Calculated properties

monoclinic lanthanum vanadite; r²SCAN+U; F<sub>vib</sub> including zero-point energy at 50 K 59 meV/atom; F<sub>vib</sub> including zero-point energy at 100 K 57 meV/atom; F<sub>vib</sub> including zero-point energy at 200 K 48 meV/atom; F<sub>vib</sub> including zero-point energy at 298 K 30 meV/atom; F<sub>vib</sub> including zero-point energy at 600 K -63 meV/atom; F<sub>vib</sub> including zero-point energy at 1000 K -242 meV/atom
RhAgSe<sub>2</sub> (R-3m, No. 166), holes; r²SCAN with spin–orbit coupling (remark: The undoped crystal's own electrons and holes change the coefficient by 10 μV/K or more up to 10¹⁸ per cm³ at 300 K, up to 10²⁰ at 600 K and up to 10²⁰ at 900 K, and the second set's often at heavier doping and lower temperature too. Those values, of which some even have their sign reversed, hang on the gap, and on giving electrons and holes the same relaxation time. r2SCAN usually makes a gap too narrow. HSE06 gives these bands a gap of 0.70 eV); maximum power factor per unit relaxation time (PF/τ) at 300 K 9.3 ×10¹⁰ W/(m K² s); maximum power factor per unit relaxation time (PF/τ) at 600 K 23 ×10¹⁰ W/(m K² s); maximum power factor per unit relaxation time (PF/τ) at 900 K 38 ×10¹⁰ W/(m K² s)
Al<sub>2</sub>CuSi<sub>2</sub>O<sub>7</sub>F<sub>2</sub> (Pnma, No. 62); r²SCAN and HSE06; total (electronic + ionic) dielectric constant 5.8
MoCs<sub>2</sub>BrCl<sub>5</sub> (I4mm, No. 107); r²SCAN+U+rVV10; ω<sub>max</sub> 348 cm-1; highest longitudinal-optic mode frequency at the Brillouin zone centre 348 cm-1; mean phonon frequency 139 cm-1; Debye temperature θ<sub>D</sub> from the average phonon frequency 266 K; max. phononic bandgap width 47 cm-1; zero-point energy correction 25.8 meV/atom
Pt9Cu3B5 (P-62m), electrons; r²SCAN with spin–orbit coupling (remark: The undoped crystal's own electrons and holes change the coefficient by 10 μV/K or more up to 10²¹ per cm³ at 300 K, up to 10²¹ at 600 K and up to 10²¹ at 900 K, and the second set's often at heavier doping and lower temperature too. Those values hang on the overlap, and on giving electrons and holes the same relaxation time. r2SCAN can close a real gap. HSE06 gives these bands no gap); Seebeck coefficient at 600 K and a carrier concentration of 1e+18 cm⁻³ -21 μV K⁻¹; Seebeck coefficient at 600 K and a carrier concentration of 1e+19 cm⁻³ -21 μV K⁻¹; Seebeck coefficient at 600 K and a carrier concentration of 1e+20 cm⁻³ -21 μV K⁻¹; Seebeck coefficient at 600 K and a carrier concentration of 1e+21 cm⁻³ -21 μV K⁻¹
Ag3SI (R3); DFT-r2SCAN; theoretical electronic band gap 0.97 eV [experiment: Ag3SI (β, Pm-3m): optical gap = 1.11 eV (298 K, annealed, photoacoustic spectroscopy)]
Al<sub>7</sub>Au<sub>3</sub>Tm (R-3c, No. 167); DFT-r2SCAN; plasma frequency 3.6 eV; rms Fermi velocity 0.69 ×10⁶ m/s; electron–phonon coupling-weighted log-average phonon energy ħω_log 18 meV; Allen–Dynes root-mean-square phonon frequency ω<sub>2</sub> 26 meV; λ⟨(ħω)²⟩ 140 meV²; energy below which phonons contribute 50% of the EPC constant λ 19 meV
SnN<sub>2</sub>H<sub>4</sub>F<sub>2</sub> (C2/m, No. 12), conduction-band electrons; r²SCAN with spin–orbit coupling; Seebeck coefficient at 600 K and a carrier concentration of 1e+18 cm⁻³ -475 μV K⁻¹; Seebeck coefficient at 600 K and a carrier concentration of 1e+19 cm⁻³ -280 μV K⁻¹; Seebeck coefficient at 600 K and a carrier concentration of 1e+20 cm⁻³ -111 μV K⁻¹
Mn2VSe6 (C2/m); r²SCAN+rVV10 (remark: without LO-TO splitting); highest phonon wavenumber at q = 0 (without LO–TO splitting) 290 cm-1
YLa<sub>2</sub>B<sub>10</sub>O<sub>19</sub> (C2, No. 5); DFT-PBEsol; C<sub>44</sub> 33.3 GPa; C<sub>55</sub> 65.4 GPa; C<sub>66</sub> 82.0 GPa; C<sub>15</sub> 9.2 GPa; C<sub>25</sub> 9.0 GPa; C<sub>35</sub> 29.9 GPa
AlAs (aluminum arsenide); DFT-r2SCAN; RMS displacement per Cartesian direction of Al atoms at 0 K 5.2 pm; RMS displacement per Cartesian direction of Al atoms at 300 K 9.1 pm; RMS displacement per Cartesian direction of As atoms at 0 K 4.1 pm; RMS displacement per Cartesian direction of As atoms at 300 K 8.6 pm
FeSeO<sub>4</sub>F (P-1, No. 2), calculated at 300 K; r²SCAN+U; κ<sub>L</sub> ∥ a (within one 100 nm grain) 2.8 W/m·K; κ<sub>L</sub> along b in a single 100 nm grain 2.6 W/m·K; lattice thermal conductivity along the c axis within a single 100 nm grain 3.0 W/m·K
TbCsS<sub>2</sub> (R-3m, No. 166), calculated at 300 K; r²SCAN+rVV10; frequency at 50% cumulative lattice thermal conductivity 50 cm-1; frequency at 90% cumulative lattice thermal conductivity 108 cm-1
BaSn(BO3)2 (R-3), at 300 K; DFT-r2SCAN; frequency at 50% cumulative lattice thermal conductivity 52 cm-1; frequency at 90% cumulative lattice thermal conductivity 173 cm-1
PtCu<sub>2</sub>Ho<sub>2</sub>Ba<sub>3</sub>O<sub>10</sub> (C2/m, No. 12); DFT-r2SCAN; mass-specific isochoric heat capacity at 298 K 0.304 kJ/(kg K)
Ba<sub>4</sub>AsPO (Cmcm, No. 63), conduction-band electrons; r²SCAN with spin–orbit coupling (remark: The undoped crystal's own electrons and holes change the coefficient by 10 μV/K or more up to 10¹⁸ per cm³ at 900 K, and the second set's often at heavier doping and lower temperature too. Those values hang on the gap, and on giving electrons and holes the same relaxation time. r2SCAN usually makes a gap too narrow. HSE06 gives these bands a gap of 1.19 eV); Seebeck coefficient at 900 K and a carrier concentration of 1e+18 cm⁻³ -482 μV K⁻¹; Seebeck coefficient at 900 K and a carrier concentration of 1e+19 cm⁻³ -312 μV K⁻¹; Seebeck coefficient at 900 K and a carrier concentration of 1e+20 cm⁻³ -142 μV K⁻¹